First-principles data

We ran r²SCAN with half a core hole on an O atom (neighbours In at 2.07 Å (which has 5 O), In at 2.08 Å (6 O), In at 2.14 Å (6 O), Zn at 2.20 Å (5 O)) in amorphous In-Zn oxide (In:Zn = 2:1) (defect-free, quenched sample 8, 1 eV broadening, energy scale calibrated to ZnO's measured peak) (remark: not checked against measurements; a learned potential made the glass) and found that its peak cross-section of the O K-edge absorption (1st of 3 peaks) is 0.94 Mb, its peak cross-section of the O K-edge absorption (2nd of 3 peaks) is 0.91 Mb and its peak cross-section of the O K-edge absorption (3rd of 3 peaks) is 1.06 Mb.
When the reaction Ga(C2H5)3(g) + H* → Ga(C2H5)2* + C2H6(g) (exchange with a surface group; the molecule's C atom bonds to the surface group's H atom, and the rest of the molecule stays on the surface) at a surface P atom on GaP(001)-2×2:H (one hydrogen bonded to each dimer, in-plane cell area 1.18 nm²) is calculated with transition-state theory on HSE06-D3(BJ)//r²SCAN+rVV10 (remark: not checked against measurements), the log10 of the rate constant of crossing the barrier in s⁻¹ (from the adsorbed state, 400 °C) is 6.5, the log10 of the rate constant of crossing the barrier in s⁻¹ (from the adsorbed state, 550 °C) is 7.6 and the log10 of the rate constant of crossing the barrier in s⁻¹ (from the adsorbed state, 700 °C) is 8.4.
When the Fe_Zn defect in wurtzite zinc oxide (net spin moment: 5 μB for charge +1, 4 μB for charge 0) is calculated with HSE (remark: such energies were too low in their lab check), the vertical photoionization energy (electron release from charge 0) is 0.99 eV and the vertical emission energy if radiative (hole capture at charge 0) is 1.55 eV.
When TiO₂ in the rutile structure with Ti partially replaced by In and Ta (1 and 1, respectively, in 16 formula units) (lowest-energy config. found, stress = 0, SG Cm, ideal rutile axes, a ≤ b) is calculated with LDA (remark: not checked against measurements; the rutile cell can't hold a distortion that may lower it; functionals disagree on how polar it is; undoped rutile TiO2 comes out much too soft; includes local shifts around the defects), the mean polar displacement of Ti along a is 0.008 Å, the mean polar displacement of Ti along b is 0.008 Å and the mean polar displacement of Ti along c is 0.003 Å.
We ran r²SCAN on an O atom (bonded to 1 Ga and 3 Zn; 3.36 Å from the defect) at an O vacancy with one H 2.3 Å away (charge -1; as H on metal; the missing O was bonded to 1 Ga and 3 Zn; the metals nearest to the vacant site are Zn at 1.3 Å, Ga at 1.5 Å, Zn at 2.0 Å, Zn at 2.4 Å and Zn at 3.5 Å) in a-GaZnO (Ga:Zn = 1:5) (remark: not checked against measurements; a learned potential made the glass; metals trap two of the electrons, and in HSE06 such forms are almost never as stable as charge +1; without the cell's charged background, about 0.2 eV higher per unit of positive charge; with the core hole its sign may differ) and found that its initial-state O 1s binding-energy shift (relative to its element's mean in the defect-free film) is 0.52 eV and its initial-state O 1s binding-energy shift (relative to the same atom without the defect) is 0.04 eV.
We ran HISS on Sc_Hf near the a-HfO₂/a-SiO₂ interface (within a-HfO₂, 0.0 Å beyond interface 2, first shell of 7 O) (remark: one site in one model; a metastable level in HSE06; the glass itself may hold the carrier; the same calculation in HSE06 missed its lab check) and found that its transition level above valence band of amorphous HfO2 (0/-1) is 0.92 eV.
We ran r²SCAN on HSE06 geometries on the Hf_Al–Si_Al center in θ-alumina in C2/m (charge +1, spin 1/2, on the Al site with 4 O at a mean 1.77 Å and the Al site with 6 O at a mean 1.93 Å, about Cs symmetry, nucleus: Al with 6 O at 1.84 to 2.01 Å, 4.38 Å from the atom with the most spin) (remark: this charge is never the stable one) and found that its net spin on the atom (in its Voronoi cell) is 0.008 electrons.
When interstitial H near the SiO₂/Ge(001) interface (7.2 Å on the Ge side of interface 2, coordinated by 2 Ge at charge +1 and by 1 Ge at charge -1) is calculated with HSE (remark: one site in one model), the net spin moment (charge state -1) is 0.00 μB, the length of the H atom's shortest bond, to Ge (charge state -1) is 1.658 Å and the intrinsic atomic orbital (IAO) charge of the H atom (charge state -1) is -0.17 e.
When an O atom (of a hydroxyl; neighbours Ga at 1.84 Å (which has 4 O), Zn at 2.00 Å (4 O); H at 0.973 Å; 0.97 Å from the defect) at interstitial H (charge +1; as a hydroxyl; nearest metals Ga at 2.5 Å, Zn at 2.6 Å, Ga at 3.2 Å, Zn at 3.3 Å and Ga at 3.3 Å) in a-GaZnO (Ga:Zn = 2:1) (1 eV broadening, energies calibrated against the measured ZnO peak) is calculated with r²SCAN with half a core hole (remark: such values missed their lab check; a learned potential made the glass; includes a lasting rearrangement of the glass), the onset of the O K-edge absorption (where the cross-section reaches 0.25 Mb) is 534.16 eV, the centroid of the O K-edge absorption (over 528 to 548 eV) is 540.32 eV and the peak energy of the O K-edge absorption (the only peak) is 539.0 eV.
When an In atom (bonded to 5 O at 2.05 to 2.22 Å) in non-crystalline In–Ga–Zn oxide with [In]:[Ga]:[Zn] = 10:1:1 (quenched structure 5, no defects) is calculated with r²SCAN with semicore states (remark: such values missed their lab check, which had only other elements; a learned potential made the glass), the quadrupole coupling C_Q of ¹¹⁵In is 139 MHz.
When the recoil ejection of TiO from the surface of initially bare TiN(100), then modified (N replaced by O: 5.6 per nm²) (kick along the outward normal to the group TiO as a whole with ligands that it shared with its neighbours, which has 3 Ti-N, 1 Ti-O and 4 O-Ti bonds to the surface and whose Ti lies 0.27 Å below the highest atom, 0.71 nm² cell at 0 K) is calculated with r²SCAN, the mean Bader charge of the N bonded to it (before the kick) is -1.77 e, the mean Bader charge of the O bonded to it (before the kick) is -1.43 e and the mean Bader charge of the Ti bonded to it (before the kick) is 1.70 e.
We ran HSE06 on r²SCAN geometries on an O atom (bonded to 1 Ga and 2 Zn; 2.77 Å from the defect) at an O vacancy with one H 4.0 Å away (charge -1; as H on metal; the missing O was bonded to 1 Ga and 2 Zn; the metals nearest to the vacant site are Zn at 1.4 Å, Zn at 1.7 Å, Ga at 2.1 Å, Ga at 3.1 Å and Zn at 3.2 Å) in a-GaZnO (Ga:Zn = 1:2) (remark: such values missed their lab check; a learned potential made the glass; metals trap two of the electrons, and in HSE06 such forms are almost never as stable as charge +1) and found that its quadrupole coupling C_Q of ¹⁷O is -3.01 MHz.
We ran RPBE on r²SCAN geometries on Ag diffusion via vacancies in cubic OsAl in Pm3̄m (Al-substitutional, in a pair with V_Al, rich limits at Δμi = 0 or zero vacancy formation energy, whichever is reached first, without other compounds) (remark: the same calculation in r2SCAN missed its lab check; an upper bound; diffusion in real samples may be far faster) and found that its activation energy of diffusion with equilibrium vacancies (Os-rich) is 4.36 eV and its activation energy of diffusion with equilibrium vacancies (Al-rich) is 5.09 eV.
When RhH(PF₃)₄ adsorbed on CO-precovered Rh(111) with 5.7 CO per nm² (periodic surface cell of 1.57 square nanometres) is calculated with rev-vdW-DF2 (remark: this method missed its lab check on clean surfaces; it binds differently on the clean surface), the change in adsorption energy from the clean surface (positive if weaker) is 0.13 eV.
We ran rev-vdW-DF2 on cluster of 5 Fe atoms on freestanding single-layer MoS₂ with one S vacancy per 16 top-layer S sites (best structure from the search, no reaction with the substrate) (remark: the same calculation in r2SCAN+rVV10 missed its lab check; each separated part has a vacancy of its own; rests on an intact structure that is metastable against reacting with the surface) and found that its energy to detach one atom as an isolated adatom is -0.14 eV and its energy to split into adsorbed clusters of 3 and 2 atoms is 0.46 eV.
When the Hf_Al–N_O center in rhombohedral lanthanum aluminate (charge +2, C1 symmetry, atom: the defect's N, with 1 O, 1 Al, 1 Hf and 3 La as neighbours) is calculated with r²SCAN, the on-site force constant (stiffest axis, with all other atoms held) is 32.6 eV/Å², the on-site force constant (middle axis, with all other atoms held) is 12.3 eV/Å² and the on-site force constant (softest axis, with all other atoms held) is 9.60 eV/Å².
We ran r²SCAN on HSE06 geometries on the Ga_Hf–Ga_Hf center in HZO in Pc (polar orthorhombic phase, Hf and Zr in alternate (001) planes, charge -1, spin 1/2, about C1 symmetry, nucleus: O with 1 Ga at 1.90 Å and 1 Zr at 2.19 Å, with the most spin) (remark: this charge is never the stable one; in a test radical the isotropic part was over 25% off the all-electron value) and found that its isotropic ¹⁷O hyperfine coupling a is -85.4 MHz and its axial ¹⁷O hyperfine coupling b (A∥ = a + 2b) is -103 MHz.
When the N_O–N_O center in orthorhombic hafnium oxide in Pca2₁ (charge -1, spin 1/2, on the O site with 3 Hf at a mean 2.10 Å and the O site with 4 Hf at a mean 2.18 Å, about C1 symmetry, nucleus: O with 3 Hf at 2.02 to 2.16 Å, 2.71 Å from the atom with the most spin) is calculated with HSE (remark: this charge is never the stable one; the electron may be partly the host's own), the net p spin on the atom (in its PAW sphere) is 0.025 electrons.
When a shorted capacitor of polar (Pca21) Hf0.5Zr0.5O2 (001) between O-ended RuO2(100) electrodes (8 cation planes thick, ordered alloy, rutile RuO2 strained to fit the film, abrupt single-domain model, polarization counted from cubic fluorite, with 1/2 N added for each outermost cation at its top interface) is calculated with RPBE on r²SCAN+rVV10 geometries (remark: not checked against measurements; an energy is sensitive to spin), the energy difference between the polarities (polarized up minus down) is -0.41 J/m².
When Cd diffusion via vacancies in tetragonal dititanium nitride in P4₂/mnm (replacing titanium, with a titanium-site vacancy as its partner) is calculated with r²SCAN (remark: not checked against measurements; the host rearranges differently round the pair and the lone vacancy), the solute-vacancy binding energy (positive if they attract) is 1.08 eV.
We ran HSE on the B_Si–Mg_Si center in 4H-silicon carbide in P6₃mc (kk configuration on Si sites, total magnetic moment 2 μ_B for q = -1 and 1 μ_B for q = -2) (remark: the spin is unsure; such values missed their lab check) and found that its relaxation energy (charge -1, from the geometry of charge -2) is 0.31 eV, its Huang Rhys factor (charge -1, from the geometry of charge -2) is 4.5, its effective phonon energy (charge -1, along the -1/-2 configuration coordinate) is 59 meV, its relaxation energy (charge -2, from the geometry of charge -1) is 0.37 eV, its Huang Rhys factor (charge -2, from the geometry of charge -1) is 4.9 and its effective phonon energy (charge -2, along the -1/-2 configuration coordinate) is 66 meV.
When dissociative electron attachment to Pd(NH₂)(hexafluoroacetylacetonate) in the gas phase, giving Pd(NH₂) + the hexafluoroacetylacetonate anion (hfac: hexafluoroacetylacetonato) is calculated with PBE0-D3(BJ)//ωB97X-D3(BJ) (remark: not checked against measurements), the thermochemical threshold energy at 0 K is -0.82 eV.
We ran HSE on a Ge dangling bond backed by two O and one Ge near the GeO₂/Ge(001) interface (model 2) (1.1 Å into the amorphous GeO2 from interface 1, total charge 0, reaction: Ge• + HCl → Ge-Cl + H) (remark: one path at one site in one model; the released atom ends up bonded, not free; may include a change elsewhere in the stack; the start is hardly a minimum; not checked against measurements) and found that its energy of the initial state relative to the neutral dangling bond alone and HCl in the gas is 0.73 eV.
When the reaction Hf(N(CH3)2)3(Cp)* → Hf(CH3NCH2)(N(CH3)2)2(Cp)* + H* on Si-terminated HfSi(210) (axes b < c < a) is calculated with rev-vdW-DF2 (remark: this method puts whole depositions too far uphill), the reaction energy (each species adsorbed separately) is -0.43 eV.
When the recoil ejection of Mg from the surface of MgO(100) slab, bare before O was replaced by 2 F at 11.4 per nm² (Mg recoil perpendicular to and away from the surface, site 0.45 Å below the outermost atom, 5 Mg–F surface bonds, cell area 1.41 nm², 0 K) is calculated with RPBE on r²SCAN geometries (remark: not checked against measurements), the frozen-atom removal energy (to take neutral Mg far away with every atom frozen) is 11.81 eV.
When the reaction Al* + 3 F* + H2O(g) → Al vacancy + AlF2(OH)(g) + HF(g) at a top Al atom (originally bonded to 6 F) on 6-coordinate surface site on α-AlF₃(011̄2) (in-plane supercell area: 1.92 nm2) is calculated with r²SCAN+rVV10 (remark: this method missed its lab check on which materials etch), the overall reaction energy per atom removed is 6.21 eV.
When the Pᵢ defect in trigonal Ni₂Al₃ in P3̄m1 (ground-state site, kick-out geometry with P on the Al site, P neighbors: 6 Ni and 4 Al, matrix Al shifted off-lattice, P source gas: P2) is calculated with r²SCAN (remark: not checked against measurements), the solution energy (without zero-point energy) is -0.07 eV and the solution energy (with zero-point energy) is -0.04 eV.
We ran PBEsol ΔSCF on r²SCAN+rVV10 geometries on an O atom (in C10H9Co2O4; bonded to C; O-C 1.14 Å; one of 2 alike) of reacted dicobalt hexacarbonyl tert-butylacetylene (split into C10H9Co2O4 (on Ir), 2 × CO (on Ir) and H (on Ir)) on clean (111) surface of iridium (adsorbed at a surface density of 0.63 × 10¹⁴ per cm²) (remark: not checked against measurements; other products may be lower; a charge-transfer final state, so the main line may lie higher) and found that its core-level O 1s binding-energy shift (relative to O bonded to C in gaseous CCTBA, after adding the adsorbate-free surface's work function) is -1.59 eV.
We ran binary-encounter-Bethe (BEB) theory on G0W0 levels//ωB97X-D3(BJ) on gaseous Mo(CO)4(N2) (name: tetracarbonyl(dinitrogen)molybdenum) (remark: not checked against measurements) and found that its total electron-impact ionization cross section at 50 eV is 19.3 Å², its total electron-impact ionization cross section at 70 eV is 21.0 Å², its total electron-impact ionization cross section at 100 eV is 21.2 Å², its total electron-impact ionization cross section at 200 eV is 17.7 Å², its total electron-impact ionization cross section at 500 eV is 10.9 Å² and its total electron-impact ionization cross section at 1000 eV is 6.71 Å².
When a Ga atom (bonded to 5 O; to 4 O without the defect; 3.43 Å from the defect) at interstitial H (charge -1; as a hydroxyl; nearest metals Ga at 2.4 Å, Ga at 2.5 Å, Ga at 2.8 Å, Ga at 3.0 Å and Ga at 3.2 Å) in a-GaZnO (Ga:Zn = 5:1) is calculated with HSE06 on r²SCAN geometries (remark: such values missed their lab check; a learned potential made the glass; metals trap two of the electrons; includes a lasting rearrangement of the glass), the quadrupole coupling C_Q of ⁷¹Ga is 26.4 MHz.
When a Hf atom (bonded to 5 O at 1.99 to 2.18 Å and 1 Hf at 3.56 Å; 2.0 Å from the defect's centre; 5.1 Å into the amorphous HfO2 from the interface) at an O vacancy (charge +1; spin moment 1 μB; 3.2 Å into the amorphous HfO2 from the interface) in a stack of a-HfO₂ on monolayer WS₂ is calculated with r²SCAN ΔSCF on HSE06+D3(BJ) geometries (remark: atoms' shifts narrowly missed their lab check; one small model of the interface; the mean of any spin-split line; the frozen core made Hf's shifts 21% too large in test molecules), the core-level Hf 4f binding-energy shift (relative to the mean line inside the amorphous HfO2 without the defect) is 0.07 eV.
When W diffusion via vacancies in tetragonal titanium trialuminide in I4/mmm (from W_Al plus V_Al, ground-state pair has W moved to the Ti sublattice, rich-limit chemical potentials from the elements or vanishing vacancy formation energy, competing compounds neglected) is calculated with PBEsol on r²SCAN geometries (remark: the same calculation in r2SCAN missed its lab check; a lower, disordered structure isn't counted; an upper bound; diffusion in real samples may be far faster), the activation energy of diffusion with equilibrium vacancies (Ti-rich) is 2.82 eV and the activation energy of diffusion with equilibrium vacancies (Al-rich) is 3.36 eV.